{"compound": "pristine Mo(110)", "system": "reaction C4H7O* → C3H7* + CO* at a full inhibitor layer of butanoic acid (bound by nPrCOOH → C4H7O* + O* + ½ H2; 3.9 per nm²), surface cell area 1.54 nm²", "method": "r2SCAN+rVV10", "interatomic C–C distance at the TS for a bond that breaks [angstrom]": 2.26, "lower limit of the transition-state imaginary frequency [cm⁻¹]": 160, "zero-point correction to the energy barrier (ΔZPE‡) [eV]": -0.06}
{"compound": "pristine Cu(111)", "system": "reaction C2F3O2* → CF3* + CO2 at a full inhibitor layer of CF3COOH (bound by CF3COOH → C2O2F3* + ½ H2; 6.1 per nm²), surface cell area 1.48 nm²", "method": "r2SCAN+rVV10", "remark": "other bonds change too", "interatomic C–C distance at the TS for a bond that breaks [angstrom]": 2.15, "O-Cu interatomic distance at the TS geometry (shorter of two bonds broken in the reaction) [angstrom]": 2.78, "oxygen–copper distance in the transition state for the longer of the two such bonds broken in the reaction [angstrom]": 2.92, "lower limit of the transition-state imaginary frequency [cm⁻¹]": 233}
{"compound": "bare TiSi₂(001) in the C54 phase", "system": "reaction C4H7O* → C3H7* + CO* at a full inhibitor layer of butanal (bound by butanal → C4H7O* + H*; 3.8 per nm²), surface cell area 1.57 nm²", "method": "r2SCAN+rVV10", "remark": "the slab has a lower form", "interatomic C–C distance at the TS for a bond that breaks [angstrom]": 2.30, "lower limit of the transition-state imaginary frequency [cm⁻¹]": 353, "zero-point correction to the energy barrier (ΔZPE‡) [eV]": -0.07}